Crystal & System & Theory & Remark & Result \\
\hline
aqueous cleavage of the Ge-O bond of Ge(OH)3-OSiH3 (a cluster model of SiGe's oxide) by water (helped by NH3) & 3 added explicit waters, c(etchant) = 1 mol/L, along the associative path & ωB97M-V/C-PCM//B3LYP-D4 & this method missed its lab check & reactant-complex free energy at 25 °C, referenced to the free reactants 26.8 kJ/mol; Gibbs free energy difference ΔG at 25 °C of transition state 1 (Ge-O formation accompanied by H transfer) with respect to the sum of the isolated reactants 34.7 kJ/mol; relative Gibbs energy of the intermediate adduct (25 °C, separated reactants taken as zero) 8.5 kJ/mol; ΔG‡(TS2) with respect to the separated reactants for Ge–O bond scission at 25 °C 42.5 kJ/mol; G$_{rel}$ of the product complex (25 °C, reference: infinitely separated reactants) 23.5 kJ/mol \\
(101)-oriented α-cristobalite SiO$_{2}$ with a single-silanol surface concentration of 4.9 × 10¹⁴ cm⁻² & C atom (in C2H5Cl3Mo; bonded to 2 H, C and Mo) of the adsorbed product of the step O-MoCl4* + BEt3 → O-MoEtCl3* + BEt2Cl (earlier: MoCl5 binds at O-H and loses Cl as HCl), 0.61 nm⁻² coverage & r2SCAN on r2SCAN+rVV10 geometries & the product may have lower forms & ground-state partial charge on C from Bader analysis -0.23 e; q$_{Bader}$(C) with the core hole (hole charge included) -1.14 e; adsorbate's uptake of Bader electrons in response to core ionisation (overstates the charge transfer) 0.18 \\